Calculated properties

| Formula | Symmetry | System | Method | Remark | Result |
|---|---|---|---|---|---|
| Al4TeSe2S | P3m1 | -0.75% biaxial strain in the (0001) plane | PBE+D2 | - | calculated smallest direct gap 1.314 eV |
| CoNi3Si4 | R3 | - | PBEsol | - | density of states within about 0.2 eV of the Fermi level 0.303 states/eV per atom |
| MgRuO3 | C2/c | - | PBE | - | density of states within about 0.4 eV of the Fermi level 0.436 states/eV per atom; spin polarisation near the Fermi level -55.71 %; largest spin moment on one atom 1.684 μB; energy relative to the R-3 structure 59.71 meV/atom |
| SnGeSb4Te8 | - | two-dimensional structure, -1% uniaxial strain along a shortest lattice vector | HSE03 | - | calculated smallest direct gap 0.909 eV |
| LaIrGe | I41md | - | r2SCAN | - | lattice constant a 4.381 Å; lattice constant c 14.21 Å; density 9.838 g/cm³; mean distance to the nearest neighbour 2.668 Å; shortest distance from Ir to its first shell of neighbours 2.447 Å; longest distance from Ir to its first shell of neighbours 2.459 Å |
| Ti2Al3 | R-3m | - | PBE | - | density of states within about 0.2 eV of the Fermi level 1.020 states/eV per atom |
| Ni9Al3C | P4/mmm | +2.4% biaxial strain in the (001) plane, other dimensions held | PBE | doubtful: the average over energy may be far from the value at the Fermi level itself, and can even change the other way | density of states within about 0.4 eV of the Fermi level 0.674 states/eV per atom |
| Zn4SiS6 | Cc | - | SevenNet-l3i5 (machine-learned potential) | - | shear modulus (Hill average) 26.37 GPa; Young's modulus (Hill average) 66.39 GPa; Poisson's ratio (Hill average) 0.259; longitudinal speed of sound in a polycrystal 4.752 km/s; transverse speed of sound in a polycrystal 2.711 km/s; elastic Debye temperature 328.9 K |